Task: estimate the r2SCAN result for CsPuO₂ in R3̄m.
Answer: shortest Pu–O bond length 2.40 Å and shortest Cs–O bond length 3.12 Å

Q: What does r2SCAN give for SmZn₁₂ in I4/mmm?
A: The shortest Zn–Zn distance is 2.54 Å and the shortest Sm–Zn bond length is 3.13 Å.

Task: estimate the r2SCAN+rVV10 result for Ag2AsPS4 in P1.
Answer: shortest P–S bond length 2.09 Å, shortest As–S bond length 2.21 Å and shortest Ag–S bond length 2.47 Å

Q: What does r2SCAN give for SrAu2Zn5 in Immm?
A: The shortest Au–Zn bond length is 2.55 Å and the shortest Sr–Au bond length is 3.26 Å.

Task: estimate the r2SCAN+rVV10 result for LiInPaBr₆ in P3̄1c.
Answer: shortest Li–Br bond length 2.75 Å, shortest Pa–Br bond length 2.81 Å and shortest In–Br bond length 3.21 Å

Task: estimate the r2SCAN result for BiRhRuO6 in P42nm.
Answer: shortest Ru–O bond length 1.96 Å, shortest Rh–O bond length 2.01 Å and shortest Bi–O bond length 2.15 Å

Q: What does r2SCAN+rVV10 give for LaPtSb in P6₃mc?
A: The shortest Pt–Sb bond length is 2.65 Å and the shortest La–Pt bond length is 3.23 Å.

Task: estimate the r2SCAN result for NbRu₆In₅ in Cmmm.
Answer: shortest Nb–Ru bond length 2.72 Å and shortest Ru–In bond length 2.74 Å

Q: What does r2SCAN give for strontium hexafluorogermanate (SrGeF₆) in R3̄m?
A: The shortest Ge–F bond length is 1.80 Å and the shortest Sr–F bond length is 2.67 Å.

Task: estimate the r2SCAN result for LaCe₅N₆ in C2/m.
Answer: shortest Ce–N bond length 2.47 Å and shortest La–N bond length 2.64 Å

Task: estimate the r2SCAN+rVV10 result for ordered Ta₀.₅Nb₀.₅S₂ in P6̄m2.
Answer: shortest Ta–S bond length 2.47 Å and shortest Nb–S bond length 2.48 Å

Task: estimate the r2SCAN result for Sr₂ZrTaO₆ in C2/m.
Answer: shortest Ta–O bond length 2.01 Å, shortest Zr–O bond length 2.10 Å and shortest Sr–O bond length 2.57 Å

Q: What does r2SCAN give for Mo₂CrB₂ in P4/mbm?
A: The shortest B–B distance is 1.87 Å, the shortest Mo–B bond length is 2.32 Å and the shortest Cr–B bond length is 2.35 Å.

Q: What does r2SCAN give for Y₂MnInC in P4/mmm?
A: The shortest Mn–C bond length is 2.02 Å, the shortest Y–C bond length is 2.50 Å and the shortest Y–In bond length is 3.21 Å.

Q: What does r2SCAN give for MnNi5Zn2 in I4/mmm?
A: The shortest Mn–Ni bond length is 2.49 Å, the shortest Ni–Ni distance is 2.49 Å and the shortest Ni–Zn bond length is 2.51 Å.

Q: What does r2SCAN give for Pm(SeO₃)F in P2₁/m?
A: The shortest Se–O bond length is 1.67 Å and the shortest Pm–F bond length is 2.27 Å.

Task: estimate the r2SCAN+U result for Ag₂FeO₄ in Fddd.
Answer: shortest Fe–O bond length 1.86 Å and shortest Ag–O bond length 2.04 Å

Task: estimate the r2SCAN result for HfAgAuIn in F4̄3m.
Answer: shortest Ag–In bond length 2.91 Å and shortest Hf–Au bond length 2.91 Å

Task: estimate the r2SCAN result for YPdGa₃ in Pnma.
Answer: shortest Pd–Ga bond length 2.47 Å and shortest Y–Ga bond length 2.98 Å

Q: What does r2SCAN give for LiYb₂OsO₆ in P2₁/c?
A: The shortest Os–O bond length is 1.95 Å, the shortest Li–O bond length is 2.07 Å and the shortest Yb–O bond length is 2.22 Å.

Q: What does r2SCAN give for MnTi₃S₆ in R3̄?
A: The shortest Ti–S bond length is 2.43 Å and the shortest Mn–S bond length is 2.51 Å.

Q: What does r2SCAN give for Cu₆Au₁₂Ge in R3̄?
A: The shortest Cu–Au bond length is 2.68 Å and the shortest Au–Ge bond length is 2.88 Å.

Q: What does r2SCAN give for Ce₅Mg₈Ge₈ in C2/m?
A: The shortest Ge–Ge distance is 2.59 Å, the shortest Mg–Ge bond length is 2.62 Å and the shortest Ce–Ge bond length is 3.07 Å.

Task: estimate the r2SCAN result for GdBiCu₂O₂S₂ in P4mm.
Answer: shortest Bi–O bond length 2.27 Å, shortest Gd–O bond length 2.30 Å and shortest Cu–S bond length 2.36 Å